First-principles data

Calculations on a native N interstitial in melt-quenched amorphous Al–N–O (42.9 at.% Al, 14.3 at.% N and 42.9 at.% O) (arithmetic mean over sites, Fermi level at EV, with respect to molecular N2) with r2SCAN (remark: the same calculation in HSE06 failed its lab check in oxides; a learned potential made the glass) yield a defect formation enthalpy in charge state +1 of 2.09 eV, a defect formation enthalpy in charge state 0 of 3.10 eV, a defect formation enthalpy in charge state -1 of 4.72 eV, a defect formation enthalpy in charge state -2 of 7.14 eV and a defect formation enthalpy in charge state -3 of 9.26 eV.
Calculations on an interstitial H atom in melt-quenched amorphous Hf–O (33.3 at.% Hf and 66.7 at.% O) (arithmetic mean over sites, Fermi level at EV, with respect to molecular H2) with r2SCAN (remark: the same calculation in HSE06 failed its lab check; a learned potential made the glass) yield a defect formation enthalpy in charge state +1 of -2.40 eV, a defect formation enthalpy in charge state 0 of 1.67 eV and a defect formation enthalpy in charge state -1 of 3.35 eV.
With r2SCAN, we obtain for Si replacing Al in melt-quenched amorphous Zr–Al–O (18.2 at.% Zr, 18.2 at.% Al and 63.6 at.% O) (average over sites, Fermi level at the valence band maximum, relative to elemental Si and face-centred cubic Al) (remark: the same calculation in HSE06 failed its lab check; a learned potential made the glass) a defect formation enthalpy in charge state +1 of -1.70 eV, a defect formation enthalpy in charge state 0 of 1.96 eV and a defect formation enthalpy in charge state -1 of 5.74 eV.
With r2SCAN, we obtain for C replacing O in melt-quenched amorphous Zn–Sn–O (20 at.% Zn, 20 at.% Sn and 60 at.% O) (site-averaged, EF at VBM, referenced to graphite and molecular O2) (remark: the same calculation in HSE06 failed its lab check; a learned potential made the glass; only 3 of 6 sites gave a value) a defect formation enthalpy in charge state +1 of 4.19 eV.